Calculated properties

Crystal & System & Method & Remark & Result \\
\hline
wz-GaN:Mg,Hf with 4.17% Mg and 4.17% Hf as percentages of all cation sites & stress-free, one quasi-random Ga44Mg2Hf2N48 cell, single domain & HSE06 hybrid DFT & the same calculation in r2SCAN+rVV10 missed its lab check & piezo coefficient d33 3.5 pm/V; piezo coefficient d31 -1.6 pm/V; piezo coefficient d15 -3.1 pm/V; substrate-clamped piezoelectric response d33,f along c 2.54 pm/V \\
wurtzite GaN with Li on 12.5% of the cation sites and Ta on 12.5% of the cation sites & stress-free, one quasi-random Ga36Li6Ta6N48 cell, single domain & r2SCAN meta-GGA & the same calculation in r2SCAN+rVV10 missed its lab check; functionals disagree widely & piezo coefficient d33 -1.2 pm/V; substrate-clamped piezoelectric response d33,f along c -1.98 pm/V \\
oxygen-doped wurtzite Al0.75Sc0.25N (6.25% of the anion sites) with 2.08% compensating cation vacancies & stress-free, one quasi-random Al35Sc12N45O3 cell, single domain & r2SCAN meta-GGA & the same calculation in r2SCAN+rVV10 missed its lab check & piezo coefficient d33 12.0 pm/V; piezo coefficient d31 -4.5 pm/V; piezo coefficient d15 -2.5 pm/V; substrate-clamped piezoelectric response d33,f along c 7.81 pm/V \\
wurtzite Al0.83Sc0.17N with Ga on 16.7% of the cation sites & stress-free, one quasi-random Al32Sc8Ga8N48 cell, single domain & DFT (PBEsol) & the same calculation in r2SCAN+rVV10 missed its lab check & piezo coefficient d33 10.2 pm/V; piezo coefficient d31 -4.1 pm/V; piezo coefficient d15 -3.3 pm/V; substrate-clamped piezoelectric response d33,f along c 6.61 pm/V \\
wurtzite GaN with Sc on 41.7% of the cation sites, with the dopants confined to every second basal plane & stress-free, Ga28Sc20N48 cell, single domain & DFT (PBEsol) & the same calculation in r2SCAN+rVV10 missed its lab check & piezo coefficient d33 11.2 pm/V; piezo coefficient d31 -4.4 pm/V; piezo coefficient d15 -5.3 pm/V; substrate-clamped piezoelectric response d33,f along c 6.52 pm/V \\
wz-AlN:In,Gd with 4.17% In and 4.17% Gd as percentages of all cation sites & stress-free, one quasi-random Al44In2Gd2N48 cell, single domain & HSE06 hybrid DFT & the same calculation in r2SCAN+rVV10 missed its lab check & piezo coefficient d33 6.0 pm/V; piezo coefficient d31 -2.5 pm/V; piezo coefficient d15 -3.1 pm/V; substrate-clamped piezoelectric response d33,f along c 4.38 pm/V \\
tin-doped ZrO2 in the polar Pca2_1 phase, Sn on 25% of cation sites & stress-free, one quasi-random Zr24Sn8O64 cell, single domain, axis 1 the long one and 3 along the polarization as counted from fluorite & DFT (PBEsol) & not checked against measurements; uncertain, as one strain is very soft & piezo coefficient d33 -8.2 pm/V; piezo coefficient d31 -28.2 pm/V; piezo coefficient d32 -0.9 pm/V; piezo coefficient d15 -15.0 pm/V; piezo coefficient d24 3.8 pm/V \\
wz-GaN:Be,Ti with 12.5% Be and 12.5% Ti as percentages of all cation sites & stress-free, one quasi-random Ga36Be6Ti6N48 cell, single domain & r²SCAN+rVV10 & this method missed its lab check & piezo coefficient d33 4.4 pm/V; piezo coefficient d31 -1.8 pm/V; piezo coefficient d15 -2.1 pm/V; substrate-clamped piezoelectric response d33,f along c 3.18 pm/V \\
gallium-doped wurtzite AlN (50% of cation sites) & stress-free, one quasi-random Al24Ga24N48 cell, single domain & r²SCAN+rVV10 & this method missed its lab check & piezo coefficient d33 3.5 pm/V; piezo coefficient d31 -1.7 pm/V; piezo coefficient d15 -3.1 pm/V; substrate-clamped piezoelectric response d33,f along c 2.67 pm/V \\
boron-doped wurtzite Al0.67Sc0.33N (12.5% of cation sites) & stress-free, one quasi-random Al26Sc16B6N48 cell, single domain & r²SCAN+rVV10 & this method missed its lab check & piezo coefficient d33 24.7 pm/V; piezo coefficient d31 -8.6 pm/V; piezo coefficient d15 -2.5 pm/V; substrate-clamped piezoelectric response d33,f along c 13.02 pm/V \\
wurtzite Ga0.75Sc0.25N with compensating vacancies on 2.08% of the cation sites and compensating vacancies on 2.08% of the N sites & stress-free, one quasi-random Ga35Sc12N47 cell, single domain & HSE06 hybrid DFT & the same calculation in r2SCAN+rVV10 missed its lab check & piezo coefficient d33 7.4 pm/V; piezo coefficient d31 -2.7 pm/V; piezo coefficient d15 -3.2 pm/V; substrate-clamped piezoelectric response d33,f along c 5.23 pm/V \\
carbon-doped HfO2 in the polar Pca2_1 phase, C on 6.25% of cation sites & stress-free, one quasi-random Hf30C2O64 cell, single domain, axis 1 the long one and 3 along the polarization as counted from fluorite & DFT (PBEsol) & not checked against measurements & piezo coefficient d33 -0.4 pm/V; piezo coefficient d31 -2.9 pm/V; piezo coefficient d32 -1.9 pm/V; piezo coefficient d15 -2.7 pm/V; piezo coefficient d24 6.8 pm/V; substrate-clamped piezoelectric response d33,f along c -1.86 pm/V \\
wz-AlN:Mg,Si with 12.5% Mg and 12.5% Si as percentages of all cation sites & stress-free, one quasi-random Al36Mg6Si6N48 cell, single domain & r2SCAN meta-GGA & the same calculation in r2SCAN+rVV10 missed its lab check & piezo coefficient d33 5.3 pm/V; piezo coefficient d31 -2.2 pm/V; piezo coefficient d15 -2.6 pm/V; substrate-clamped piezoelectric response d33,f along c 4.05 pm/V \\
Sc-doped polar orthorhombic (Pca2_1) Hf0.5Zr0.5O2 with Sc on 6.25% of cation sites, compensating vacancies on 1.56% and uncompensated vacancies on 3.12% of the O sites & stress-free, one quasi-random Hf15Zr15Sc2O61 cell, single domain, axis 1 the long one and 3 along the polarization as counted from fluorite & r²SCAN+rVV10 & not checked against measurements & piezo coefficient d33 -3.3 pm/V; piezo coefficient d31 -1.7 pm/V; piezo coefficient d32 -2.2 pm/V; piezo coefficient d15 -2.3 pm/V; piezo coefficient d24 7.5 pm/V; substrate-clamped piezoelectric response d33,f along c -4.53 pm/V \\
lanthanum-doped wurtzite AlN (33.3% of cation sites) & stress-free, one quasi-random Al32La16N48 cell, single domain & r2SCAN meta-GGA & the same calculation in r2SCAN+rVV10 missed its lab check & piezo coefficient d33 9.3 pm/V; piezo coefficient d31 -5.5 pm/V; piezo coefficient d15 -17.4 pm/V; substrate-clamped piezoelectric response d33,f along c 4.61 pm/V \\
Zn,Mo-codoped polar orthorhombic ZrO2 (Pca2₁) with 3.12% Zn and 3.12% Mo on the cation sites & stress-free, one quasi-random Zr30ZnMoO64 cell, single domain, axis 1 the long one and 3 along the polarization as counted from fluorite & DFT (PBEsol) & not checked against measurements & piezo coefficient d33 -2.5 pm/V; piezo coefficient d31 -5.3 pm/V; piezo coefficient d32 -3.3 pm/V; piezo coefficient d15 -4.2 pm/V; piezo coefficient d24 10.1 pm/V; substrate-clamped piezoelectric response d33,f along c -5.09 pm/V \\
polar orthorhombic (Pca21) Hf0.5Zr0.5O2 with Sn on 6.25% of the cation sites & stress-free, one quasi-random Hf15Zr15Sn2O64 cell, single domain, axis 1 the long one and 3 along the polarization as counted from fluorite & DFT-LDA & not checked against measurements & piezo coefficient d33 -3.2 pm/V; piezo coefficient d31 -2.2 pm/V; piezo coefficient d32 -2.0 pm/V; piezo coefficient d15 -2.4 pm/V; piezo coefficient d24 7.3 pm/V; substrate-clamped piezoelectric response d33,f along c -4.60 pm/V \\
Pca21-phase HfO2 with Ce on 6.25% of cation sites, the Ce dopants taking adjacent cation planes normal to the polar phase's c axis in succession & stress-free, Hf30Ce2O64 cell, single domain, axis 1 the long one and 3 along the polarization as counted from fluorite & DFT-LDA & not checked against measurements & piezo coefficient d33 -3.0 pm/V; piezo coefficient d31 -1.2 pm/V; piezo coefficient d32 -1.9 pm/V; piezo coefficient d15 -1.2 pm/V; piezo coefficient d24 7.6 pm/V; substrate-clamped piezoelectric response d33,f along c -4.14 pm/V \\
wurtzite AlN with Y on 8.33% of the cation sites, with the dopants filling adjacent basal planes in turn & stress-free, Al44Y4N48 cell, single domain & r2SCAN meta-GGA & the same calculation in r2SCAN+rVV10 missed its lab check & piezo coefficient d33 6.3 pm/V; piezo coefficient d31 -2.6 pm/V; piezo coefficient d15 -4.0 pm/V; substrate-clamped piezoelectric response d33,f along c 4.53 pm/V \\
erbium-doped wurtzite AlN (8.33% of cation sites) & stress-free, one quasi-random Al44Er4N48 cell, single domain & r2SCAN meta-GGA & the same calculation in r2SCAN+rVV10 missed its lab check & piezo coefficient d33 6.9 pm/V; piezo coefficient d31 -2.8 pm/V; piezo coefficient d15 -2.8 pm/V; substrate-clamped piezoelectric response d33,f along c 4.97 pm/V \\
polar Pca2₁ phase of Hf0.5Zr0.5O2 with 6.25 cat.% Ca and compensating vacancies on 3.12% of O sites & stress-free, one quasi-random Hf15Zr15Ca2O62 cell, single domain, axis 1 the long one and 3 along the polarization as counted from fluorite & HSE06 hybrid DFT & not checked against measurements & piezo coefficient d33 -1.0 pm/V; piezo coefficient d31 -2.3 pm/V; piezo coefficient d32 -2.7 pm/V; piezo coefficient d15 -3.2 pm/V; piezo coefficient d24 6.0 pm/V; substrate-clamped piezoelectric response d33,f along c -2.48 pm/V \\
indium-doped wurtzite Al0.67Sc0.33N (4.17% of cation sites) & stress-free, one quasi-random Al30Sc16In2N48 cell, single domain & r2SCAN meta-GGA & the same calculation in r2SCAN+rVV10 missed its lab check & piezo coefficient d33 20.5 pm/V; piezo coefficient d31 -7.5 pm/V; piezo coefficient d15 -2.4 pm/V; substrate-clamped piezoelectric response d33,f along c 11.27 pm/V \\
boron-doped wurtzite Ga0.75Sc0.25N (16.7% of cation sites) & stress-free, one quasi-random Ga28Sc12B8N48 cell, single domain & r²SCAN+rVV10 & this method missed its lab check & piezo coefficient d33 9.2 pm/V; piezo coefficient d31 -3.9 pm/V; piezo coefficient d15 -2.5 pm/V; substrate-clamped piezoelectric response d33,f along c 5.52 pm/V \\
wz-GaN:Zn,Ti with 16.7% Zn and 16.7% Ti as percentages of all cation sites & stress-free, one quasi-random Ga32Zn8Ti8N48 cell, single domain & DFT-LDA & the same calculation in r2SCAN+rVV10 missed its lab check & piezo coefficient d33 4.9 pm/V; piezo coefficient d31 -2.3 pm/V; piezo coefficient d15 -3.1 pm/V; substrate-clamped piezoelectric response d33,f along c 3.23 pm/V \\